Calculated properties

AgO [P21/c] by HSE06 => magnetization M 0.00 μ_B/atom
NbInTe₃ [#129] by r2SCAN+rVV10 (remark: the magnetic order is undecided) => magnetization M 0.00 μ_B/atom